First-principles data

| Compound | Space group | Case | Functional | Remark | Result |
|---|---|---|---|---|---|
| beta-NaHSO4 | - | hole transport | r2SCAN with spin–orbit coupling | The holes are so heavy that they may hop rather than move in bands, which the calculation assumes | S (900 K, doping 1e+18 cm⁻³) 852 μV/K; S (900 K, doping 1e+19 cm⁻³) 654 μV/K; S (900 K, doping 1e+20 cm⁻³) 455 μV/K; S (900 K, doping 1e+21 cm⁻³) 254 μV/K |
| TiO(SO4) | Pnma, orthorhombic | hole transport | HSE06 with spin–orbit coupling | - | S (900 K, doping 1e+18 cm⁻³) 756 μV/K; S (900 K, doping 1e+19 cm⁻³) 558 μV/K; S (900 K, doping 1e+20 cm⁻³) 358 μV/K; S (900 K, doping 1e+21 cm⁻³) 154 μV/K |
| BaMg2O3 | Immm, orthorhombic | hole transport | HSE06 with spin–orbit coupling | - | S (900 K, doping 1e+18 cm⁻³) 789 μV/K; S (900 K, doping 1e+19 cm⁻³) 592 μV/K; S (900 K, doping 1e+20 cm⁻³) 399 μV/K; S (900 K, doping 1e+21 cm⁻³) 236 μV/K |
| Sn2SiF8 | C2/m, monoclinic | hole transport | r2SCAN with spin–orbit coupling | - | S (900 K, doping 1e+18 cm⁻³) 803 μV/K; S (900 K, doping 1e+19 cm⁻³) 605 μV/K; S (900 K, doping 1e+20 cm⁻³) 406 μV/K; S (900 K, doping 1e+21 cm⁻³) 204 μV/K |
| AgSbTe2 | R-3m, rhombohedral | n-type carriers | r2SCAN with spin–orbit coupling | The undoped crystal's own electrons and holes change the coefficient by 10 μV/K or more up to 10²⁰ per cm³ at 300 K, up to 10²¹ at 600 K and up to 10²¹ at 900 K, and the second set's often at heavier doping and lower temperature too. Those values, of which some even have their sign reversed, hang on the overlap, and on giving electrons and holes the same relaxation time. r2SCAN can close a real gap. HSE06 gives these bands no gap | S (900 K, doping 1e+18 cm⁻³) 16 μV/K; S (900 K, doping 1e+19 cm⁻³) 16 μV/K; S (900 K, doping 1e+20 cm⁻³) 12 μV/K; S (900 K, doping 1e+21 cm⁻³) -38 μV/K |
| ordered Sr0.25Ca0.75S | Cmmm, orthorhombic | n-type carriers | r2SCAN with spin–orbit coupling | - | S (900 K, doping 1e+18 cm⁻³) -646 μV/K; S (900 K, doping 1e+19 cm⁻³) -448 μV/K; S (900 K, doping 1e+20 cm⁻³) -255 μV/K; S (900 K, doping 1e+21 cm⁻³) -95 μV/K |
| pseudowollastonite-type BaGeO3 | - | hole transport | r2SCAN with spin–orbit coupling | The holes are so heavy that they may hop rather than move in bands, which the calculation assumes | S (900 K, doping 1e+18 cm⁻³) 848 μV/K; S (900 K, doping 1e+19 cm⁻³) 650 μV/K; S (900 K, doping 1e+20 cm⁻³) 452 μV/K; S (900 K, doping 1e+21 cm⁻³) 254 μV/K |
| ordered Cd0.75Zn0.25Te | P-43m, cubic | hole transport | HSE06 with spin–orbit coupling | - | S (900 K, doping 1e+18 cm⁻³) 620 μV/K; S (900 K, doping 1e+19 cm⁻³) 423 μV/K; S (900 K, doping 1e+20 cm⁻³) 232 μV/K; S (900 K, doping 1e+21 cm⁻³) 90 μV/K |
| ordered Ga1.5Al0.5O3 | P-1, triclinic | n-type carriers | r2SCAN with spin–orbit coupling | - | S (900 K, doping 1e+18 cm⁻³) -485 μV/K; S (900 K, doping 1e+19 cm⁻³) -290 μV/K; S (900 K, doping 1e+20 cm⁻³) -119 μV/K |
| Ti2SnO6 | P-31m, trigonal | hole transport | HSE06 with spin–orbit coupling | - | S (900 K, doping 1e+18 cm⁻³) 799 μV/K; S (900 K, doping 1e+19 cm⁻³) 601 μV/K; S (900 K, doping 1e+20 cm⁻³) 404 μV/K; S (900 K, doping 1e+21 cm⁻³) 217 μV/K |
| chalcopyrite BeSiAs2 | - | hole transport | HSE06 with spin–orbit coupling | - | S (900 K, doping 1e+18 cm⁻³) 631 μV/K; S (900 K, doping 1e+19 cm⁻³) 434 μV/K; S (900 K, doping 1e+20 cm⁻³) 247 μV/K; S (900 K, doping 1e+21 cm⁻³) 103 μV/K |
| La2Zr2O7 | Fd-3m | electrons | HSE06 with spin–orbit coupling | - | S (900 K, doping 1e+18 cm⁻³) -653 μV/K; S (900 K, doping 1e+19 cm⁻³) -455 μV/K; S (900 K, doping 1e+20 cm⁻³) -264 μV/K; S (900 K, doping 1e+21 cm⁻³) -110 μV/K |
| Sc2WO6 | P42/mnm | holes | HSE06 with spin–orbit coupling | - | S (900 K, doping 1e+18 cm⁻³) 723 μV/K; S (900 K, doping 1e+19 cm⁻³) 525 μV/K; S (900 K, doping 1e+20 cm⁻³) 328 μV/K; S (900 K, doping 1e+21 cm⁻³) 145 μV/K |
| SrSnV2O8 | C2/c, monoclinic | n-type carriers | HSE06 with spin–orbit coupling | - | S (900 K, doping 1e+18 cm⁻³) -791 μV/K; S (900 K, doping 1e+19 cm⁻³) -592 μV/K; S (900 K, doping 1e+20 cm⁻³) -394 μV/K; S (900 K, doping 1e+21 cm⁻³) -192 μV/K |
| CsSmS2 | P63/mmc | electrons | r2SCAN with spin–orbit coupling | - | S (900 K, doping 1e+18 cm⁻³) -663 μV/K; S (900 K, doping 1e+19 cm⁻³) -465 μV/K; S (900 K, doping 1e+20 cm⁻³) -270 μV/K; S (900 K, doping 1e+21 cm⁻³) -102 μV/K |
| Ba2NbN3 | C2/c, monoclinic | hole transport | r2SCAN with spin–orbit coupling | - | S (900 K, doping 1e+18 cm⁻³) 822 μV/K; S (900 K, doping 1e+19 cm⁻³) 624 μV/K; S (900 K, doping 1e+20 cm⁻³) 426 μV/K; S (900 K, doping 1e+21 cm⁻³) 233 μV/K |
| ordered ZnTe0.5Se0.5 | R3m, rhombohedral | n-type carriers | r2SCAN with spin–orbit coupling | - | S (900 K, doping 1e+18 cm⁻³) -382 μV/K; S (900 K, doping 1e+19 cm⁻³) -202 μV/K; S (900 K, doping 1e+20 cm⁻³) -75 μV/K |
| Nb3S5 | P1, triclinic | n-type carriers | HSE06 with spin–orbit coupling | - | S (900 K, doping 1e+18 cm⁻³) 70 μV/K; S (900 K, doping 1e+19 cm⁻³) 69 μV/K; S (900 K, doping 1e+20 cm⁻³) 62 μV/K; S (900 K, doping 1e+21 cm⁻³) -8 μV/K |
| SiP2O7 | P21/c, monoclinic | n-type carriers | HSE06 with spin–orbit coupling | - | S (900 K, doping 1e+18 cm⁻³) -546 μV/K; S (900 K, doping 1e+19 cm⁻³) -350 μV/K; S (900 K, doping 1e+20 cm⁻³) -166 μV/K |
| Zn(NO3)2 | R-3, rhombohedral | n-type carriers | r2SCAN with spin–orbit coupling | The electrons are so heavy that they may hop rather than move in bands, which the calculation assumes | S (900 K, doping 1e+18 cm⁻³) -885 μV/K; S (900 K, doping 1e+19 cm⁻³) -687 μV/K; S (900 K, doping 1e+20 cm⁻³) -489 μV/K; S (900 K, doping 1e+21 cm⁻³) -292 μV/K |
| Li2Sb | P-62c, hexagonal | hole transport | r2SCAN with spin–orbit coupling | The undoped crystal's own electrons and holes change the coefficient by 10 μV/K or more up to 10²¹ per cm³ at 300 K, up to 10²¹ at 600 K and up to 10²¹ at 900 K, and the second set's often at heavier doping and lower temperature too. Those values, of which some even have their sign reversed, hang on the overlap, and on giving electrons and holes the same relaxation time. r2SCAN can close a real gap. HSE06 gives these bands no gap | S (900 K, doping 1e+18 cm⁻³) -11 μV/K; S (900 K, doping 1e+19 cm⁻³) -11 μV/K; S (900 K, doping 1e+20 cm⁻³) -10 μV/K; S (900 K, doping 1e+21 cm⁻³) -2 μV/K |
| Li8PbO6 | R-3, rhombohedral | hole transport | r2SCAN with spin–orbit coupling | - | S (900 K, doping 1e+18 cm⁻³) 886 μV/K; S (900 K, doping 1e+19 cm⁻³) 687 μV/K; S (900 K, doping 1e+20 cm⁻³) 489 μV/K; S (900 K, doping 1e+21 cm⁻³) 291 μV/K |
| BaNb2O3(PO4)2 | R-3m, rhombohedral | n-type carriers | HSE06 with spin–orbit coupling | - | S (900 K, doping 1e+18 cm⁻³) -777 μV/K; S (900 K, doping 1e+19 cm⁻³) -579 μV/K; S (900 K, doping 1e+20 cm⁻³) -385 μV/K; S (900 K, doping 1e+21 cm⁻³) -207 μV/K |
| Sc2O2(SeO3) | P21/c, monoclinic | n-type carriers | HSE06 with spin–orbit coupling | - | S (900 K, doping 1e+18 cm⁻³) -716 μV/K; S (900 K, doping 1e+19 cm⁻³) -518 μV/K; S (900 K, doping 1e+20 cm⁻³) -321 μV/K; S (900 K, doping 1e+21 cm⁻³) -135 μV/K |